DFT results

InIrB2O6 in R-3, (10-14)-oriented surface, on: cation by DFT (r2SCAN) → energy change upon CO adsorption on a metal or metalloid ion -3.14 eV, energy change upon H2O adsorption on a metal or metalloid ion -1.86 eV, cation-site adsorption energy of CO relative to that of H2O -1.27 eV